Q: What does r²SCAN give for Mg2IrB6 (Pbam)?
A: The permittivity at 633 nm (ε1) is 16 and the permittivity at 633 nm (ε2) is 8.6.

Q: What does r²SCAN give for Ni7AlSn2As2 (I4/mmm)?
A: The permittivity at 633 nm (ε1) is -7.6 and the permittivity at 633 nm (ε2) is 22.